At the DFT-LDA level, the (110) anatase-type ZrO2 surface (slab thickness = 5.7 Å) shows a surface formation energy of 1.67 J m⁻². Experiment gives ZrO2 (monoclinic, P21/c) a mean surface energy of 1.9 J/m² (surface enthalpy, derived from experimental data).

According to RPBE, CrB-type CaSi (space group Cmcm) has a density of states N(E) averaged over approximately EF ± 0.2 eV of 0.444 states/eV per atom and a mean Fermi velocity ⟨vF⟩ of 3.756 10⁵ m/s.

At the rigid-ion Morse (force field) level, Mg3ZnO4 (space group Pm-3m) shows a ΔH_mix relative to MgO (Fm-3m) and ZnO (Fm-3m) of 2.529 meV atom⁻¹.

According to DFT (PBEsol), a S substitutional on Se in rhombohedral InNaSe2 (space group R-3m) (sublattice concentration 1/14) has an energy of substitution of -0.19 eV.